Computed values

1. GeNi6V [P4/mmm, no. 123]: r2SCAN meta-GGA elongation of the equilibrium crystal shape 1, ECS flatness 1.11, weighted surface energy of the Wulff shape 2.105 J/m2, formation energy of a 5 nm nanoparticle -0.035 eV/atom, degree of sphericity of the equilibrium crystal habit 0.92
2. CuHg2AlTe4 [I-4]: r2SCAN+rVV10 formation energy -0.28 eV/atom
3. Bi2FInO4 [C2/m, no. 12]: HSE06 hybrid DFT theoretical minimum vertical gap between the valence and conduction bands 3.44 eV
4. Ag8Al7Cd16O32Pt [Cm, no. 8]: r2SCAN meta-GGA crystal density 6.62 g/cm^3, energy relative to competing phases 131 meV/atom, energy of cohesion 4.02 eV/atom
5. Se4Ti3 [P63/m, no. 176]: DFT (PBEsol) magnetic moment per atom 0.00 μ_B/atom
6. Ba2ClCuO2 [R-3m, no. 166]: r2SCAN+rVV10 formation energy -2.38 eV/atom
7. N2SnY3 [P63/mmc, no. 194]: r2SCAN+rVV10 magnetic moment per atom 0.00 μ_B/atom
8. BaO3Sr2 [P-3m1, no. 164], silver atom occupying a strontium lattice site (Ag_{Sr}): the study of a defect (r2SCAN, against HSE06's band edges, with one trapped carrier's self-interaction removed) ΔEf of the defect at midgap under optimal growth conditions for its formation 0.82 eV, formation energy of the defect on its preferred site (Fermi level at midgap, most favourable chemical potentials) 0.82 eV
9. AlFeNb [Amm2, no. 38], element: Fe: r2SCAN, calibrated ⁵⁷Fe isomer shift -0.09 mm/s
10. Ni12P7Sc2 (11-21) [P-6, no. 174], spin polarization neglected: r2SCAN meta-GGA surface energy σ 1.61 J/m2
11. N4Ti4V [I4/m, no. 87]: r2SCAN meta-GGA theoretical band gap Eg 0.00 eV
12. Cd2S3Zn [Imm2, no. 44]: HSE06+D3 mean atomic volume 22.6 Å3/atom
13. Ba7SnTa32O88 [P312]: r2SCAN meta-GGA crystal density 8.01 g/cm^3, energy relative to competing phases 13 meV/atom, energy of cohesion 7.23 eV/atom
14. Cu3KSb2 [C2/m, no. 12]: r2SCAN meta-GGA magnetic moment per atom 0.00 μ_B/atom
15. BiTe2Th3 [P4/mmm, no. 123]: r2SCAN+rVV10 shear elastic modulus 55 GPa, E-modulus 136 GPa
16. Co4FeNi4 [I4/mmm, no. 139], neutral cobalt vacancy (V_{Co}), Co-rich: r2SCAN meta-GGA E_form 1.76 eV
17. MgCd2S3 [Cmc21]: the study of doping limits (r2SCAN+rVV10, against HSE06's band edges) n-type Fermi-level limit below EC -0.43 eV, p-type dopability limit above the valence band edge 0.13 eV
18. InS4Ta2 (0 1 0) [Imm2, no. 44]: r2SCAN+rVV10 surface energy σ 0.20 J/m2
19. Cd2Hg2MgTe5 [I-4m2, no. 119]: HSEsol theoretical band gap Eg 1.01 eV
20. O6Ru2Zn [P42/mnm, no. 136]: r2SCAN meta-GGA mean atomic volume 10.6 Å3/atom
21. Co2Ge4Tb3 (0 0 1) [C2/m, no. 12]: r2SCAN meta-GGA (remark: on the Tb side of (001), O next to Tb, H to Co and Tb) activation barrier Ea for H2O(ads) dissociation calculated with the r2SCAN functional 0.10 eV, H2O dissociated-state energy with the fragments next to each other (r2SCAN meta-GGA) -2.46 eV, r²SCAN transition state energy for dissociative chemisorption of H2O -0.815 eV
22. BaSbBr [P21/m]: r2SCAN+rVV10 crystal density 5.55 g/cm^3, energy relative to competing phases -33 meV/atom, energy of cohesion 3.91 eV/atom, DOS at the Fermi level 0.01 per eV per atom
23. Ir3LiTi2 (02-21) [P-3m1, no. 164]: r2SCAN meta-GGA surface energy σ 2.77 J/m2
24. TiFeCoAl [F-43m]: HSE06 hybrid DFT theoretical minimum vertical gap between the valence and conduction bands 1.45 eV
25. delafossite AgFeO2 [R-3m]: r2SCAN+U bulk modulus B0 149 GPa
26. Mg15Th [P-6m2, no. 187]: BEEF-vdW magnetic moment per atom 0.00 μ_B/atom
27. RbPd4Se2 [Cmmm]: r2SCAN meta-GGA mean atomic volume 21.4 Å3/atom
28. BaCd8Mg15Se16Te8 (0 1 0) [P1, no. 1]: r2SCAN meta-GGA surface energy σ 0.32 J/m2
29. CuGa3La [P4/nmm, no. 129]: r2SCAN meta-GGA magnetic moment per atom 0.00 μ_B/atom
30. Pd3Sc2Sn [P-3m1, no. 164]: r2SCAN meta-GGA mean atomic volume 17.6 Å3/atom
31. monoclinic Dy2O3 [C2/m, no. 12], interstitial hydrogen (H_{i}): r2SCAN, against HSE06's band edges (remark: 4f levels left out) donor ionization energy 2.27 eV, ionisation energy of the defect's deepest level with respect to the closer band edge 2.27 eV, acceptor level above the VBM 3.29 eV, ΔE_form(H_i, q = +1, EF = E_VBM) for a H2 gas reservoir -1.56 eV
32. Ta2NbAu2 [I4/mmm]: r2SCAN meta-GGA mean atomic volume 17.6 Å3/atom